Cd4SSe3 (space group Cm), +3% uniaxial strain along [010], other dimensions held / Stillinger-Weber (force field) / strain energy per atom 7.392 meV/atom / axial stress under uniaxial loading (tensile positive) 2.867 GPa
hexagonal Y2ScAlO6 (space group P-6m2), biaxially strained by +1% in the (0001) plane / MACE-MPA-0 (machine-learned potential) / strain energy per atom 1.611 meV/atom / average in-plane stress (σ_xx + σ_yy)/2 (tensile > 0) 1.965 GPa